Simulation summary

Compound; System; Functional; Remark; Result
amorphous TiO2 surface with an OH density of 4.1 nm⁻²; "reaction O-H* + MoCl5 → O-MoCl4* + HCl at a full inhibitor layer of ethanol (bound by EtOH + OH* → C2H5O* + H2O; 4.1 per nm²), less one molecule per cell,, 1.46 nm² periodic slab model"; r2SCAN+rVV10; "not checked against measurements; from a constrained structure, not a true saddle; one patch of a glass that a learned potential made; the products lie above the transition state"; "ΔETS (vs. separated reactants) -0.46 eV; increase in TS energy caused by the inhibitor, relative to the uninhibited surface, each at its best site 0.52 eV"
Au substituting for Si at the Σ5 (310)[001] symmetric tilt grain boundary in diamond-cubic Si; q = 0, boundary area per solute 0.94 nm²; r2SCAN; not checked against measurements; lowest segregation energy, referenced to a substitutional site in bulk Si (negative values favour segregation) -0.65 eV
gaseous Mg(OEt); name: ethoxomagnesium; ωB97M-V//ωB97X-D3(BJ); -; "Mg-centred 3s character of the orbital holding the additional electron in the structurally relaxed anion 82 %; added-electron orbital character not attributable to occupied free-atom shells (geometry-optimized anion) 13 %; root-mean-square orbital radius r_rms of the excess electron (relaxed anion) 2.3 Å"
p(2×2)-O/Ir(111) (0.25 ML, fcc hollow); Ga atom (bonded to 3 C, and to O of the surface) of intact adsorbed GaEt3, coverage = 0.98/nm2; PBEsol ΔSCF on r2SCAN+rVV10 geometries; "not checked against measurements; at best metastable, as a reacted form is lower"; core-level Ga 2p3/2 binding-energy shift (relative to Ga bonded to 3 C in gaseous GaEt3, after adding the adsorbate-free surface's work function) -1.45 eV